DFT results

r2SCAN-L run on Zn2SnMgO4 in Pmm2 (remark: doubtful: it includes the strain energy of another functional's geometry) finished: E_f = -1.74 eV per atom